Calculated properties

With rev-vdW-DF2, we obtain for Sn_P in free-standing monolayer phosphorene a favored charge state with the Fermi energy at the gap centre of 0.00 e.

With rev-vdW-DF2, we obtain for vacancy–substitutional complex V_S–Nb_W in a freestanding 2H-WS2 sheet a favored charge state with the Fermi energy at the gap centre of -1 e.

Calculations on Ti on Hf's site in free-standing monolayer 1T-HfSe2 with rev-vdW-DF2 yield a favored charge state with the Fermi energy at the gap centre of 0.00 e.

Calculations on hafnium atom replacing zirconium in a free-standing 1T-ZrS2 monolayer with r²SCAN+rVV10 yield a favored charge state with the Fermi energy at the gap centre of 0.00 e.

Calculations on an adatom of F on free-standing monolayer 1T-HfS2 with r²SCAN+rVV10 yield a favored charge state with the Fermi energy at the gap centre of -1 e.

With r²SCAN+rVV10, we obtain for Au_ad on free-standing ML 2H-MoSe2 a favored charge state with the Fermi energy at the gap centre of 0.00 e.

With dielectric-dependent range-separated hybrid r²SCAN, we obtain for Au_ad on free-standing ML 2H-WTe2 (remark: a further charge may be stable) a favored charge state with the Fermi energy at the gap centre of 0.00 e, a highest accessible stable charge state q of 1 e and a stable charge state, min. of -1 e.

With r²SCAN+rVV10, we obtain for titanium interstitial embedded in the layer of an unsupported 2H-MoTe2 monolayer a favored charge state with the Fermi energy at the gap centre of 0.00 e.